DFT results

Calculations on a surface W atom (bonded to H and 10 W; level with the adsorbate-free surface's top heavy atom; one of 3 alike) beside adsorbed atomic H on bare W(110) (coverage 0.88 per nm²) with r2SCAN+rVV10 yield a length of the W–H bond of 2.04 Å, a shortest W–W bond length of 2.69 Å and a W-W bond length (max) of 3.17 Å.